{"compound": "TaN", "space_group": "P6̄2m", "system": "I bound to the N vacancy", "method": "r2SCAN+rVV10 on rescaled r2SCAN geometries", "remark": "not checked against measurements; the small cell strains the interstitial, raising its energy; the small cell strains the trapped impurity, raising its energy", "log10 of the vacancies per host atom needed to trap half of the I (100 °C)": -48.2, "log10 of the vacancies per host atom needed to trap half of the I (400 °C)": -26.6, "log10 of the vacancies per host atom needed to trap half of the I (800 °C)": -16.5}